Calculated properties

aqueous-phase Si–C bond cleavage by H2O in Si(OH)$_{3}$-CH$_{2}$SiH$_{3}$ (SiC or SiCO cluster model), 6 further explicit waters, in pure water, an alternative to the lowest path found, dissociative path / ωB97M-V/C-PCM//B3LYP-D4 (remark: this method missed its lab check; rough, as a constrained structure stands in for a saddle) / Gibbs free energy barrier at 25 °C (largest rise from the reactants or any preceding minimum): 193.7 kJ/mol
the aqueous oxidation of the Si-H bond of SiF3-H by H2O2 with NH3, 3 further explicit waters, etchant at 1 mol/L, its parts already together, multistep oxidation / ωB97M-V/SMD//B3LYP-D4 (remark: this method missed its lab check; probably too high, as this functional overestimates saddles with a long O-O bond) / ΔG‡(25 °C, largest rise from reactants or any earlier minimum, incl. off-path): 87.5 kJ/mol / decadic logarithm of the Eyring–Polanyi rate per bond in s⁻¹ at 25 °C with the pre-formed etchant complex at 1 mol dm⁻³: -2.5
aqueous cleavage of the Si-O bond of SiF-O at a bridgehead of the cage Si(OSiH2O)3SiH (a cluster model of SiO2) by HF2⁻, 3 further explicit waters, etchant at 1 mol/L, associative path / PBE0-D3(BJ)/SMD//B3LYP-D4 (remark: this method missed its lab check) / Gibbs free energy barrier at 25 °C (largest rise from the reactants or any preceding minimum): 54.2 kJ/mol / per-bond log10 TST rate (rate in s⁻¹) for 1 M etchant at T = 25 °C: 3.3
aqueous cleavage of the Ge-O bond of Ge(GeH3)3-OGeH3 (a cluster model of germanium's native oxide) by HF with H3O⁺, 3 further explicit waters, etchant at 1 mol/L, its parts already together, associative path / ωB97M-V/C-PCM//B3LYP-D4 (remark: this method missed its lab check) / Gibbs free energy barrier at 25 °C (largest rise from the reactants or any preceding minimum): 27.5 kJ/mol / decadic logarithm of the Eyring–Polanyi rate per bond in s⁻¹ at 25 °C with the pre-formed etchant complex at 1 mol dm⁻³: 8.0
wet-etch step in which aqueous OH⁻ with N(CH$_{3}$)$_{4}$⁺ cleaves the Ge-Ge bond of GeH(GeH$_{3}$)$_{2}$-GeH$_{3}$ (cluster model of Ge), 3 further explicit waters, etchant at 1 mol/L, its parts already together, direct path with no adduct / ωB97M-V/C-PCM//B3LYP-D4 (remark: this method missed its lab check; ωB97M-V's barriers for Ge and SiGe are far above those from measured etch rates) / Gibbs free energy barrier at 25 °C (largest rise from the reactants or any preceding minimum): 97.2 kJ/mol / decadic logarithm of the Eyring–Polanyi rate per bond in s⁻¹ at 25 °C with the pre-formed etchant complex at 1 mol dm⁻³: -4.2
breaking of the Si-O bond in a cluster model of SiO$_{2}$, Si(OH)$_{3}$-OSiH$_{3}$, on reaction with H$_{3}$PO$_{4}$ in the aqueous phase, 4 further explicit waters, etchant at 1 mol/L, associative path / r2SCAN-D4/SMD//B3LYP-D4 (remark: this method missed its lab check) / Gibbs free energy barrier at 25 °C (largest rise from the reactants or any preceding minimum): 56.9 kJ/mol / per-bond log10 TST rate (rate in s⁻¹) for 1 M etchant at T = 25 °C: 2.8
Si-Si bond oxidation of SiH(OSiH$_{3}$)$_{2}$-SiH$_{3}$ (cluster model of silicon's native oxide) by H$_{2}$O$_{2}$ with HCl in aqueous solution, 3 further explicit waters, etchant at 1 mol/L, its parts already together, one-step oxidation / PBE0-D3(BJ)/SMD//B3LYP-D4 (remark: this method missed its lab check) / Gibbs free energy barrier at 25 °C (largest rise from the reactants or any preceding minimum): 108.0 kJ/mol / decadic logarithm of the Eyring–Polanyi rate per bond in s⁻¹ at 25 °C with the pre-formed etchant complex at 1 mol dm⁻³: -6.1
the aqueous cleavage of the In-O bond of In(OH)2(H2O)-OSn(OH)3 (a cluster model of an oxide of In, Ga, Zn or Sn, such as IGZO or ITO) by H2O2 (keeping its O-O bond), 3 further explicit waters, etchant at 1 mol/L, a path on which the metal first binds the new group / r2SCAN-D4/SMD//B3LYP-D4 (remark: this method missed its lab check; the metal has fewer neighbors than in many solids, so may react far more easily than its film; the metal may hold too few waters; ωB97M-V's barriers on metals are below measured ones; forms with a further bridge, which can be much lower, were left out) / Gibbs free energy barrier at 25 °C (largest rise from the reactants or any preceding minimum): 48.2 kJ/mol / per-bond log10 TST rate (rate in s⁻¹) for 1 M etchant at T = 25 °C: 4.3
Si-O bond breaking by H$_{3}$PO$_{4}$ in the water-solvated Si(CH$_{3}$)(OH)$_{2}$-OSiH$_{3}$ cluster model of a low-permittivity organosilicate, 2 further explicit waters, etchant at 1 mol/L, associative path / PBE0-D3(BJ)/SMD//B3LYP-D4 (remark: this method missed its lab check) / Gibbs free energy barrier at 25 °C (largest rise from the reactants or any preceding minimum): 74.6 kJ/mol / per-bond log10 TST rate (rate in s⁻¹) for 1 M etchant at T = 25 °C: -0.3
reaction of the H$_{2}$F$_{3}$⁻ anion with Si(OH)F$_{2}$–OSi(OH)$_{3}$ (model compound for SiO$_{2}$) that cleaves the Si–O linkage in water, 3 further explicit waters, etchant at 1 mol/L, associative path / r2SCAN-D4/SMD//B3LYP-D4 (remark: this method missed its lab check) / Gibbs free energy barrier at 25 °C (largest rise from the reactants or any preceding minimum): 24.7 kJ/mol / per-bond log10 TST rate (rate in s⁻¹) for 1 M etchant at T = 25 °C: 8.5
breaking of the Ga-P bond in a cluster model of GaP, Ga(OH)$_{2}$(H$_{2}$O)-PH$_{2}$, on reaction with H$_{3}$PO$_{4}$ in the aqueous phase, 6 further explicit waters, etchant at 1 mol/L, a path on which the metal first binds the new group / LC-ωPBE-D3(BJ)/SMD//B3LYP-D4 (remark: this method missed its lab check; the metal has fewer neighbors than in many solids, so may react far more easily than its film; the metal may hold too few waters; ωB97M-V's barriers on metals are below measured ones) / Gibbs free energy barrier at 25 °C (largest rise from the reactants or any preceding minimum): 51.9 kJ/mol / per-bond log10 TST rate (rate in s⁻¹) for 1 M etchant at T = 25 °C: 3.7
aqueous cleavage of the Al-O bond of [AlF2(H2O)3-OH2]⁺ by water, 3 further explicit waters, in pure water, water exchange / DLPNO-CCSD(T)/CBS//B3LYP-D4 plus ωB97M-V/SMD solvation (remark: this method missed its lab check; ωB97M-V's barriers on metals are below measured ones) / Gibbs free energy barrier at 25 °C (largest rise from the reactants or any preceding minimum): 37.0 kJ/mol / log10 of the Eyring rate constant per bond (s⁻¹) in pure water at 25 °C: 6.3
aq. HO$_{2}$⁻ oxidation of SiH(SiH$_{3}$)$_{2}$-SiH$_{3}$ (Si-Si bond, Si cluster model), 2 further explicit waters, etchant at 1 mol/L, multistep oxidation / ωB97M-V/SMD//B3LYP-D4 (remark: this method missed its lab check) / Gibbs free energy barrier at 25 °C (largest rise from the reactants or any preceding minimum): 55.3 kJ/mol / per-bond log10 TST rate (rate in s⁻¹) for 1 M etchant at T = 25 °C: 3.1 / common logarithm of the per-bond second-order rate constant k$_{2}$ in L mol⁻¹ s⁻¹ (Eyring theory, 25 °C, infinite dilution): 3.1
aqueous oxidation of the Si-Ge bond of Si(OH)2-Ge on an edge of a ten-atom cage cut from silicon and capped with H, as on a (100) face, with Si elsewhere (a cluster model of SiGe) by H2O2, 3 further explicit waters, etchant at 1 mol/L, multistep oxidation / r2SCAN-D4/SMD//B3LYP-D4 (remark: this method missed its lab check; ωB97M-V's barriers for Ge and SiGe are far above those from measured etch rates) / Gibbs free energy barrier at 25 °C (largest rise from the reactants or any preceding minimum): 51.5 kJ/mol / per-bond log10 TST rate (rate in s⁻¹) for 1 M etchant at T = 25 °C: 3.8
aqueous cleavage of the Si-O bond of Si(OH)$_{3}$-OC$_{2}$H$_{5}$ (a cluster model of deposited SiO$_{2}$) by H$_{3}$PO$_{4}$, 3 further explicit waters, etchant at 1 mol/L, an alternative to the lowest path found, associative path / ωB97M-V/C-PCM//B3LYP-D4 (remark: this method missed its lab check) / Gibbs free energy barrier at 25 °C (largest rise from the reactants or any preceding minimum): 62.0 kJ/mol
oxalic acid cleavage of the Mo-O bond in MoO$_{2}$(OH)-OMoO$_{2}$OH, a cluster model of MoO$_{3}$, in aqueous solution, 3 further explicit waters, etchant at 1 mol/L, a path on which the metal first binds the new group / ωB97M-V/C-PCM//B3LYP-D4 (remark: this method missed its lab check; rough, as its top isn't a saddle; the metal has fewer neighbors than in many solids, so may react far more easily than its film; the metal may hold too few waters; ωB97M-V's barriers on metals are below measured ones; forms with a further bridge, which can be much lower, were left out) / Gibbs free energy barrier at 25 °C (largest rise from the reactants or any preceding minimum): 34.7 kJ/mol / per-bond log10 TST rate (rate in s⁻¹) for 1 M etchant at T = 25 °C: 6.7
HF$_{2}$⁻(aq) with NH$_{4}$⁺(aq) cleaving the Si-Si bond of SiH$_{2}$-Si on an edge of a ten-atom silicon cluster capped with H modelling a (100) surface, 3 further explicit waters, etchant at 1 mol/L, its parts already together, associative path / ωB97M-V/SMD//B3LYP-D4 (remark: this method missed its lab check; rough, as its top isn't a saddle; B3LYP-D4 and ωB97M-V disagree, so the saddle may be misplaced) / Gibbs free energy barrier at 25 °C (largest rise from the reactants or any preceding minimum): 100.8 kJ/mol / decadic logarithm of the Eyring–Polanyi rate per bond in s⁻¹ at 25 °C with the pre-formed etchant complex at 1 mol dm⁻³: -4.9
breaking of the In-As bond in a cluster model of InAs, In(OH)$_{2}$(H$_{2}$O)-AsH$_{2}$, on reaction with HF in the aqueous phase, no further explicit waters, etchant at 1 mol/L, a second alternative to the lowest path found, a path on which the metal first binds the new group / LC-ωPBE-D3(BJ)/SMD//B3LYP-D4 (remark: this method missed its lab check; the metal has fewer neighbors than in many solids, so may react far more easily than its film; the metal may hold too few waters; ωB97M-V's barriers on metals are below measured ones) / Gibbs free energy barrier at 25 °C (largest rise from the reactants or any preceding minimum): 115.0 kJ/mol
wet-etch step in which water, helped by H$_{3}$PO$_{4}$, breaks the Si-Si bond of SiF$_{2}$-Si on an edge of a ten-atom silicon cluster terminated by H (cluster model of the (100) Si face), 3 further explicit waters, etchant at 1 mol/L, associative path / ωB97M-V/C-PCM//B3LYP-D4 (remark: this method missed its lab check) / Gibbs free energy barrier at 25 °C (largest rise from the reactants or any preceding minimum): 98.2 kJ/mol / per-bond log10 TST rate (rate in s⁻¹) for 1 M etchant at T = 25 °C: -4.4
the aqueous cleavage of the Si-Si bond of Si(SiH3)(OH)2-SiH3 (a cluster model of silicon) by water, 6 further explicit waters, in pure water, associative path / PBE0-D3(BJ)/SMD//B3LYP-D4 (remark: this method missed its lab check) / Gibbs free energy barrier at 25 °C (largest rise from the reactants or any preceding minimum): 75.6 kJ/mol / log10 of the Eyring rate constant per bond (s⁻¹) in pure water at 25 °C: -0.5
cleavage of the Si–O bond in SiH$_{3}$-OH by OH⁻ in aqueous solution, 3 further explicit waters, etchant at 1 mol/L, associative path / LC-ωPBE-D3(BJ)/SMD//B3LYP-D4 (remark: this method missed its lab check) / Gibbs free energy barrier at 25 °C (largest rise from the reactants or any preceding minimum): 50.6 kJ/mol / per-bond log10 TST rate (rate in s⁻¹) for 1 M etchant at T = 25 °C: 3.9
aqueous cleavage of the Ge-Ge bond of Ge(OH)$_{3}$-GeH$_{3}$ (a cluster model of germanium) by HF with H$_{3}$O⁺, 3 further explicit waters, etchant at 1 mol/L, its parts already together, an alternative to the lowest path found, associative path / PBE0-D3(BJ)/SMD//B3LYP-D4 (remark: this method missed its lab check; ωB97M-V's barriers for Ge and SiGe are far above those from measured etch rates) / Gibbs free energy barrier at 25 °C (largest rise from the reactants or any preceding minimum): 178.6 kJ/mol
B–N bond breaking in the BN model cluster B(NH$_{2}$)$_{2}$–NHB(NH$_{2}$)$_{2}$ by HF$_{2}$⁻ in water, 3 further explicit waters, etchant at 1 mol/L, associative path / LC-ωPBE-D3(BJ)/SMD//B3LYP-D4 (remark: this method missed its lab check) / Gibbs free energy barrier at 25 °C (largest rise from the reactants or any preceding minimum): 63.2 kJ/mol / per-bond log10 TST rate (rate in s⁻¹) for 1 M etchant at T = 25 °C: 1.7
solution-phase oxidation by HO$_{2}$⁻ of the Ge–Si linkage in GeH(SiH$_{3}$)(OH)–SiH$_{3}$ (a cluster mimicking SiGe, with water as solvent), 3 further explicit waters, etchant at 1 mol/L, multistep oxidation / PBE0-D3(BJ)/SMD//B3LYP-D4 (remark: this method missed its lab check; ωB97M-V's barriers for Ge and SiGe are far above those from measured etch rates) / ΔG‡(25 °C, largest rise from reactants or any earlier minimum, incl. off-path): 28.6 kJ/mol
the aqueous cleavage of the Ge-Si bond of Ge(OH)F2-SiH3 (a cluster model of SiGe) by HF2⁻, 3 further explicit waters, etchant at 1 mol/L, an alternative to the lowest path found, associative path / ωB97M-V/SMD//B3LYP-D4 (remark: this method missed its lab check; rough, as a constrained structure stands in for a saddle; ωB97M-V's barriers for Ge and SiGe are far above those from measured etch rates) / Gibbs free energy barrier at 25 °C (largest rise from the reactants or any preceding minimum): 158.4 kJ/mol
the aqueous cleavage of the Si-Sb bond of Si(OH)3-SbH2 (a cluster model of antimony-doped silicon) by HF, 3 further explicit waters, etchant at 1 mol/L, an alternative to the lowest path found, associative path / ωB97M-V/SMD//B3LYP-D4 (remark: this method missed its lab check) / Gibbs free energy barrier at 25 °C (largest rise from the reactants or any preceding minimum): 54.2 kJ/mol
reaction of the HF$_{2}$⁻ anion with GaCl$_{2}$(H$_{2}$O)–OGa(OH)$_{2}$(H$_{2}$O) (model compound for Ga$_{2}$O$_{3}$) that cleaves the Ga–O linkage in water, 3 further explicit waters, etchant at 1 mol/L, a path on which the metal first binds the new group / ωB97M-V/C-PCM//B3LYP-D4 (remark: this method missed its lab check; another path, with a much lower barrier, may be taken instead; the metal has fewer neighbors than in many solids, so may react far more easily than its film; the metal may hold too few waters; ωB97M-V's barriers on metals are below measured ones; forms with a further bridge, which can be much lower, were left out) / Gibbs free energy barrier at 25 °C (largest rise from the reactants or any preceding minimum): 43.7 kJ/mol / per-bond log10 TST rate (rate in s⁻¹) for 1 M etchant at T = 25 °C: 5.1
cleavage of the Si–O bond in the Ga silicate model cluster SiF$_{3}$-OGa(OH)$_{2}$(H$_{2}$O) by aqueous OH⁻, 3 further explicit waters, etchant at 1 mol/L, an alternative to the lowest path found, associative path / ωB97M-V/SMD//B3LYP-D4 (remark: this method missed its lab check; the metal has fewer neighbors than in many solids, so may react far more easily than its film; the metal may hold too few waters; forms with a further bridge, which can be much lower, were left out) / Gibbs free energy barrier at 25 °C (largest rise from the reactants or any preceding minimum): 33.1 kJ/mol
HF$_{2}$⁻-mediated Si–Ge bond breaking with NH$_{4}$⁺ participation in the SiGe model compound SiH(OH)$_{2}$-GeH$_{3}$ in water, 3 further explicit waters, etchant at 1 mol/L, its parts already together, associative path / ωB97M-V/SMD//B3LYP-D4 (remark: this method missed its lab check; ωB97M-V's barriers for Ge and SiGe are far above those from measured etch rates) / Gibbs free energy barrier at 25 °C (largest rise from the reactants or any preceding minimum): 52.6 kJ/mol / decadic logarithm of the Eyring–Polanyi rate per bond in s⁻¹ at 25 °C with the pre-formed etchant complex at 1 mol dm⁻³: 3.6
aqueous acid hydrolysis of the Si-H bond of Si(SiH$_{3}$)$_{2}$(OH)-H, a cluster model of silicon, with H$_{3}$O⁺, 3 further explicit waters, etchant at 1 mol/L, direct path with no adduct / DLPNO-CCSD(T)/CBS//B3LYP-D4 plus ωB97M-V/SMD solvation (remark: this method missed its lab check; probably too high, as the hydronium must stay beside the bond) / Gibbs free energy barrier at 25 °C (largest rise from the reactants or any preceding minimum): 125.0 kJ/mol / per-bond log10 TST rate (rate in s⁻¹) for 1 M etchant at T = 25 °C: -9.1
H$_{3}$PO$_{4}$-assisted hydrolysis of the Si–N bond in the silicon nitride cluster model Si(NH$_{2}$)$_{2}$F-N(SiH$_{3}$)$_{2}$ in aqueous solution, 3 further explicit waters, etchant at 1 mol/L, associative path / ωB97M-V/SMD//B3LYP-D4 (remark: this method missed its lab check; probably overstates the barrier, as another protonated group would leave first; counts from a minimum that may not be reached; ωB97M-V's Si-N barriers are far below those from measured etch rates) / ΔG‡(25 °C, largest rise from reactants or any earlier minimum, incl. off-path): 39.0 kJ/mol / per-bond log10 TST rate (rate in s⁻¹) for 1 M etchant at T = 25 °C: 6.0
aqueous Al-N scission with H3PO4 as the etching species (AlCl2(H2O)-NH2 cluster for AlN), 3 further explicit waters, etchant at 1 mol/L, a path on which the metal first binds the new group / r2SCAN-D4/SMD//B3LYP-D4 (remark: this method missed its lab check; the metal has fewer neighbors than in many solids, so may react far more easily than its film; the metal may hold too few waters; ωB97M-V's barriers on metals are below measured ones) / Gibbs free energy barrier at 25 °C (largest rise from the reactants or any preceding minimum): 63.5 kJ/mol / per-bond log10 TST rate (rate in s⁻¹) for 1 M etchant at T = 25 °C: 1.7